First-principles data

| Formula | Symmetry | Case | Method | Remark | Result |
|---|---|---|---|---|---|
| Ba2SnTiO6 | P4/mmm | +1.5% shear strain between [100] and [001] | DFT-PBE | - | hole mass (harmonic mean over directions) 1.110 m_e; energy relative to the unstrained cell 1.009 meV/atom; shear stress 1.553 GPa |
| Mg6ZnO7 | R-3m | +2% uniaxial strain along [11-20] | DFT-r2SCAN | - | hole mass (harmonic mean over directions) 1.689 m_e; energy relative to the unstrained cell 3.445 meV/atom; uniaxial stress, positive in tension 5.795 GPa |
| tetragonal Pd5CaSe | P4/mmm | - | MACE-MPA-0 (machine-learned potential) | - | lowest optical phonon at the zone centre (negative if imaginary) 77.11 cm⁻¹ |
| TiReS2Se2 | P-6m2 | - | PBE+D3(BJ) | - | density 6.588 g/cm³; mean distance to the nearest neighbour 2.467 Å; lattice constant a 3.329 Å; lattice constant c 11.98 Å; mean distance from the Ti site to its 6 nearest neighbours 2.530 Å |
| monoclinic ordered Hf0.25Ti0.75Si | P21/m | -1.5% axial strain in the [100] direction | DFT-PBE | - | volume 15.4 Å³ per atom |
| monoclinic ordered Cd0.5Zn0.5S | Pm | biaxial ε_∥ = +1.5%, (001) plane | PET-OMat-S (machine-learned potential) | - | volume 23.5 Å³ per atom |
| VOCl3 | P42/mnm | at 1.5 GPa | rev-vdW-DF2 | - | mean electron effective mass 1.45 electron masses |
| orthorhombic ordered Ta0.5Nb0.5P | Imm2 | ε = +1% along [100], all other strain components zero | MACE-MPA-0 (machine-learned potential) | without LO-TO splitting | highest zone-center phonon frequency 303 cm⁻¹ |
| monoclinic RbK5Cl6 | C2/m | - | MACE-MPA-0+D3(BJ) (machine-learned potential) | - | volume 31.7 Å³ per atom |
| GST124 | - | free-standing 2D crystal | HSEsol | doubtful | electron affinity 4.33 eV |
| trigonal ordered Ga0.5Al0.5Sb | P3m1 | biaxial ε_∥ = -1.5%, (11-20) plane | DFT-PBE | - | energy relative to the unstrained cell 4.466 meV/atom; mean in-plane stress, positive in tension -1.553 GPa |
| TiMoSe4 | - | sheet | DFT-PBEsol | - | mean distance to the nearest neighbour 2.521 Å; height between the outermost atoms 3.309 Å; lattice constant a 3.318 Å; lattice constant b 5.825 Å; mean distance from the Ti site to its 6 nearest neighbours 2.541 Å |
| CuCd4As3 | P-6m2 | at 1.5 GPa | DFT-PBEsol | - | change in volume -2.790 % |
| GaTe | - | sheet | DFT-HSE06 | - | electron affinity 3.61 eV |
| PbO | Cmce | - | r2SCAN+rVV10 | doubtful | mean electron effective mass 0.27 electron masses |
| tetragonal PbPdF4 | I4/mcm | - | DFT-PBEsol | - | mean electron effective mass 1.12 electron masses |